Simulation summary

| Compound | Symmetry | Case | Functional | Remark | Result |
|---|---|---|---|---|---|
| Li2CaAg2P2 (lithium calcium silver phosphide) | R-3m | (10-11)-oriented surface, 3.6 Å thick film | PBEsol | - | DOS within ~0.2 eV of EF 0.203 states/eV per atom |
| TiNbPdZn | P4mm | (110) surface, 4.0 Å film | vdW-DF-cx | doubtful | DOS within ~0.2 eV of EF 0.925 states/eV per atom |
| Ni2GaSi | P4/mmm | (110) surface, 7.9 Å film | MS-PBEl | - | DOS within ~0.2 eV of EF 0.488 states/eV per atom |
| Zr3Te (zirconium telluride) | P4/mmm | - | SCAN+rVV10 | - | DOS within ~0.2 eV of EF 0.805 states/eV per atom; mean magnitude of the group velocity on the Fermi surface 3.657 10⁵ m/s |
| Nb-Co-In compound Nb2Co2In | P4/mbm | (100)-oriented surface, 10.5 Å thick film | r2SCAN | - | DOS within ~0.2 eV of EF 0.827 states/eV per atom |
| Mg2Au2Ag3 | C2/m | (100) surface, 4.4 Å film | PBEsol | - | DOS within ~0.2 eV of EF 0.315 states/eV per atom |
| Ba-Ag compound Ba5Ag | P4/mmm | - | HSE06 | - | DOS within ~0.2 eV of EF 1.108 states/eV per atom |
| Ba-Mg compound Ba3Mg2 | P4/mmm | (101)-oriented surface, 16.8 Å thick film | HSE06 | - | DOS within ~0.2 eV of EF 0.997 states/eV per atom |
| Au-Ag compound AuAg8 | I4/mmm | (110)-oriented surface, 12.2 Å thick film | PBEsol | - | DOS within ~0.2 eV of EF 0.309 states/eV per atom |
| Pd3Se2 (palladium selenide) | R32 | (0001)-oriented surface, 13.0 Å thick film | LDA | - | DOS within ~0.2 eV of EF 0.670 states/eV per atom |
| Ca-Zr-Pd compound Ca3ZrPd4 | P4/mmm | (110)-oriented surface, 4.8 Å thick film | PBEsol | - | DOS within ~0.2 eV of EF 0.533 states/eV per atom |
| Sc-Hf-Ir compound ScHfIr2 | P4/mmm | (110)-oriented surface, 6.6 Å thick film | TM | - | DOS within ~0.2 eV of EF 0.647 states/eV per atom |
| Cu5Ge | C2/m | (100) surface, 11.4 Å film | HSE12s | - | DOS within ~0.2 eV of EF 0.214 states/eV per atom |
| Ti2V2C3 (titanium vanadium carbide) | C2/m | (001)-oriented surface, 14.8 Å thick film | PBEsol | doubtful: the cells may be in different spin or electronic states, so their differences needn't come from the stated change | DOS within ~0.2 eV of EF 0.478 states/eV per atom |
| Ag4Al5 | P-1 | (100) surface, 8.1 Å film | MS-B86bl | doubtful | DOS within ~0.2 eV of EF 0.398 states/eV per atom |
| Rh4InSe8 (rhodium indium selenide) | F-43m | (001)-oriented surface, 15.8 Å thick film | r2SCAN | - | DOS within ~0.2 eV of EF 0.489 states/eV per atom |
| Ag-Cu compound Ag2Cu3 | R-3m | (10-11)-oriented surface, 9.4 Å thick film | r2SCAN | - | DOS within ~0.2 eV of EF 0.268 states/eV per atom |
| Mg-La-Pd-In compound Mg3La3PdIn2 | P-62m | (10-10)-oriented surface, 19.8 Å thick film | HSE06 | - | DOS within ~0.2 eV of EF 0.815 states/eV per atom |
| Sc-Ru-Co compound Sc2RuCo | P4/mmm | - | HISS | - | DOS within ~0.2 eV of EF 0.307 states/eV per atom |
| Pd5Al2 | C2/c | (001) surface, 3.6 Å film | AM05 | doubtful | DOS within ~0.2 eV of EF 0.350 states/eV per atom |
| ZnInGeAs3 | Cm | - | PBEsol | - | DOS within ~0.2 eV of EF 0.040 states/eV per atom; VRH shear modulus G 33.12 GPa; E_Hill 84.55 GPa; ν_VRH 0.276; longitudinal sound velocity vl (polycrystalline) 4.431 km s⁻¹; vt (polycrystal) 2.464 km s⁻¹ |
| CaPtH4 (calcium platinum hydride) | - | thin (001)-oriented layer, slab thickness of about 10 Å, indexed in the ordered cell, H atoms nearest the surface replaced with Cl | TM | - | DOS within ~0.2 eV of EF 0.265 states/eV per atom |
| MgHf4N5 (magnesium hafnium nitride) | I4/m | (100)-oriented surface, 10.6 Å thick film | r2SCAN | - | DOS within ~0.2 eV of EF 0.331 states/eV per atom |
| Ag-Zn-Ga compound Ag8Zn2Ga | C2/m | (001)-oriented surface, 12.2 Å thick film | HSE06 | - | DOS within ~0.2 eV of EF 0.307 states/eV per atom |
| Y-Zn-Ga compound Y2ZnGa3 | P3m1 | - | BEEF-vdW | - | DOS within ~0.2 eV of EF 0.502 states/eV per atom |
| SrNi2P2 (strontium nickel phosphide) | I4/mmm | - | r2SCAN-L | - | DOS within ~0.2 eV of EF 0.632 states/eV per atom |
| Cr3C | Pnma | (001) surface, 4.5 Å film | r2SCAN | - | DOS within ~0.2 eV of EF 0.678 states/eV per atom |
| Mo-Cr compound Mo3Cr4 | I4/mmm | (110)-oriented surface, 4.2 Å thick film | PBEsol | - | DOS within ~0.2 eV of EF 1.265 states/eV per atom |
| MgPd2As | Pnma | (001) surface, 11.2 Å film | r2SCAN | - | DOS within ~0.2 eV of EF 0.446 states/eV per atom |
| LiUN2 (lithium uranium nitride) | I4_1/amd | (001)-oriented surface, 8.3 Å thick film | PBEsol | - | DOS within ~0.2 eV of EF 1.008 states/eV per atom; near-EF spin polarization 97.60 %; highest spin moment of any atom 0.854 μB |
| TaNbMoP3 (tantalum niobium molybdenum phosphide) | Cm | (010)-oriented surface, 8.2 Å thick film | r2SCAN | - | DOS within ~0.2 eV of EF 0.691 states/eV per atom |
| Sc-Zn-In compound Sc3Zn2In | P4/mmm | (101)-oriented surface, 9.5 Å thick film | r2SCAN | - | DOS within ~0.2 eV of EF 0.894 states/eV per atom |